DFT results

Compound & Method & Remark & k_hop per path along the easiest direction (T = 25 °C) [s⁻¹] & k_hop per path along the easiest direction (T = 100 °C) [s⁻¹] & k_hop per path along the easiest direction (T = 250 °C) [s⁻¹] & k_hop per path along the easiest direction (T = 400 °C) [s⁻¹] \\
\hline
individual Cu adatom on a one-atom-thick Pd overlayer lattice-matched to its Cu(111) substrate & transition-state theory on RPBE & not checked against measurements; the adatom is metastable, as it's lower once it enters or rearranges the surface; the adatom is partly embedded, or the surface buckles under it; the added element's arrangement is assumed; the prefactor is assumed, and may be tenfold off; only a scale, as the barrier is under 3 kT & 1e+12 & 1.8e+12 & 3.8e+12 & 6.2e+12 \\
single molybdenum adatom on Ru(0001) whose surface layer is a quarter W & transition-state theory on r²SCAN+rVV10 & not checked against measurements; the added element's arrangement is assumed & 0.00088 & 1.2 & 4400 & 420000 \\